dissociation of adsorbed CH3O into adsorbed HCHO and an adsorbed H atom on Si-terminated MnP-type RhSi(011) (axes b < a < c); harmonic transition-state theory on rev-vdW-DF2 (remark: this method missed its lab check on barriers); log10 kf(200 °C) in s⁻¹ 0.4; log10 kf(300 °C) in s⁻¹ 2.4; log10 kf(400 °C) in s⁻¹ 3.8; common logarithm of the rate constant of the back reaction in s⁻¹ per site, at 300 °C and unit coverages 8.1
amorphous Ta2O5 with 4.7 OH/nm², reaction O-H* + MoCl5 → O-MoCl4* + HCl, 1.27 nm² supercell, gas pressure 10 Pa; transition-state theory on optB88-vdW//r2SCAN+rVV10 (remark: r2SCAN+rVV10 missed its lab check on sticking probabilities; a higher saddle may lie on the way; includes a surface proton's move; one patch of a glass that a learned potential made; other bonds change too; the slab has a lower form; with estimated vibrations); log₁₀ of the net reaction rate per surface site (s⁻¹) at 150 °C, side reactions ignored 4.2; log₁₀ of the net reaction rate per surface site (s⁻¹) at 250 °C, side reactions ignored 4.1; log₁₀ of the net reaction rate per surface site (s⁻¹) at 350 °C, side reactions ignored 4.1; log₁₀ of the net reaction rate per surface site (s⁻¹) at 450 °C, side reactions ignored 4.1
ring-opening step cyclo[C(CH2CH3)(O)CHCHCHCH]* -> CH3CH2C(O)CHCHCHCH* on the Ru(0001) surface; RPBE//rev-vdW-DF2 (remark: not checked against measurements); energy change of the surface reaction, each species adsorbed on its own -0.43 eV
Ge-doped m-ZrO2 (P21/c), 6.25 cat% Ge, Zr30Ge2O64 SQS supercell, one configuration, matched to the polar phase's (001) plane at -2% biaxial strain, own lowest-energy orientation; HSE06 on r2SCAN+rVV10 geometries (remark: not checked against measurements); ΔE vs. polar Pca21 film -49.7 meV per formula unit